Calculated properties

crystal  space group  case  method  ΔE$_f$ [eV]
Ag6InSn  P4/mmm  neutral Ag vacancy (next to 8 Ag and 4 In), 32-atom cell, from the pure elements  PET-OMAD-S (machine-learned potential)  0.6